Computed values

Within r²SCAN, La3NS3 (Pnma, orthorhombic) is found to have a density ρ of 5.14 g/cm3, an energy relative to competing phases of -24 meV/atom and a cohesive energy (E_coh) of 5.98 eV/atom.
Within r²SCAN, a (0001)-oriented surface of BaAl2Ti2O8 (barium aluminum titanium oxide) (P-3, trigonal) is found to have a γ_surf of 0.60 J/m^2.